Simulation summary

Ba2AgIn4Al3 [P-4m2] by DFT-r2SCAN => cell volume per atom 26.7 Å3/atom